Simulation summary

Crystal; Symmetry; Theory; Result
monoclinic HfZrTiNi4AsP3; #6; DFT (r2SCAN); "mean distance from As to its 4 nearest neighbours 2.406 Å; mean distance from P to its 4 nearest neighbours 2.315 Å"
In3GaAl4As8; Pm; hybrid DFT (HSE06); mean distance from As to its 4 nearest neighbours 2.528 Å